compound & space group & case & functional & remark & result & experiment \\
\hline
ordered SrMgSe₀.₅S₁.₅ & No. 25 & - & LDA & - & effective mass of electrons 0.46 m_e & - \\
KBiSe2 & R3m & - & MACE-MPA-0+D3(BJ) (machine-learned potential) & - & heat of formation -0.9 eV per atom & - \\
ZrAg₂ & No. 139 & keeping the YAg₂ lattice & r2SCAN & - & N(E) within ~0.2 eV of EF 0.598 states/eV per atom; average band velocity magnitude at EF 2.232 10⁵ m/s; unscreened plasma energy averaged over polarisation directions 1.912 eV; intraband plasma frequency ωp (E ∥ ab) 2.099 eV; bare c-axis plasma frequency ωp,c 1.470 eV; product of resistivity and electron mean free path, averaged over directions 39.66 10⁻¹⁶ Ω m² & - \\
Ni₂PtAu₉ & No. 12 & - & PET-OMat-S (machine-learned potential) & - & shear sound speed (polycrystalline) 1.069 km/s; elastic Debye temperature θD 141.8 K & - \\
In3GaSbAs3 & Amm2 & - & SCAN0 & - & theoretical energy gap 1.3 eV & - \\
L10 NiFe & No. 123 & +2.4% [001]/[100] shear strain & HISS & doubtful: it relaxed to a cell whose proportions differ from the given one's by over 8% & magnetic moment per atom 2.0 μB/atom & unstrained Fe0.5Ni0.5 (alloy, Fm-3m): saturation moment per atom 1.56 μB (single crystal, 300 K, disordered, volume magnetization) \\
TaCrIr₁₀ & No. 12 & - & SevenNet-0 (machine-learned potential) & without LO-TO splitting & highest Γ-point phonon frequency 200 cm⁻¹ & - \\
SrClBr & No. 166 & -0.5% equibiaxial strain in (11-20) & r2SCAN & - & c 25.18 Å; density 3.612 g/cc; mean nearest-neighbor separation 3.020 Å; minimum distance from Cl to its nearest neighbors 2.964 Å; longest Cl–X distance (X = first-shell neighbor) 3.090 Å; out-of-plane strain ε⊥ for the (11-20) orientation 0.519 % & - \\